Within r2SCAN+D3(BJ), In3AlGa2P6 [P31m] is found to have a lowest q = 0 optical phonon frequency ν_opt (minus sign if imaginary) of 67.43 cm-1.
rhombohedral SnSi₄C₅ [R3m, rhombohedral] was studied in GFN1-xTB (tight binding), where its harmonic mean of the directional hole effective masses equals 1.172 m_0.